According to r²SCAN, a (11-23)-oriented surface of YAB (YAB) (O termination above a half-occupied layer of O, Y (out of YO), a half-occupied layer of B, a half-occupied layer of O, a half-occupied layer of O, AlBO (out of Al<sub>2</sub>BO), O (out of 3 O) and O, from the bulk band edges) has an electron affinity of 1.38 eV.
According to r²SCAN, a (100)-oriented surface of columbite calcium metaniobate (a half-occupied layer of Ca termination above O, from the bulk band edges) has an electron affinity of -0.26 eV.